Computed values

Formula	Space group	Case	Theory	Remark	Calculated band-gap energy [eV]	measured
In2HfSiO7	Cm	-	HSE06@PBE	-	4.40	-
SiGe5N8	Pm	-	LDA	-	2.56	-
PdBr2	-	sheet	r²SCAN	-	0.00	-
gamma-SnF₂	P4₁2₁2, No. 92	-	HSE06@PBE	-	4.06	-
InAu₂Lu	Fm-3m, No. 225	-	r²SCAN	-	0.00	-
In₄As₃Sb	Cm, No. 8	+1.6% [100] uniaxial strain	GGA-PBEsol	-	0.00	-
PtNa₂C₂	P-3m1, No. 164	-	HSE06@PBE	-	0.99	-
CdAs₂O₆	P-31m, No. 162	(0001) biaxial strain, ε = +1%	HSE06+D3(BJ)	-	3.77	-
Cd2Bi2S4IBr	Cm	+2.4% biaxial strain in the (001) plane	HSE06@PBE	-	2.40	-
Fe₄Ba₂S₃Se₃	Amm2, No. 38	-	WC	doubtful	0.00	-
WTaC₂	R-3m, No. 166	(10-10) biaxial strain, ε = -4.5%	GGA-PBEsol	-	0.00	-
Ti₂PbSrO₆	Pmn2₁, No. 31	-	GGA-PBEsol	-	1.87	Pb0.5Sr0.5TiO3 (alloy): optical gap 3.55 eV (film)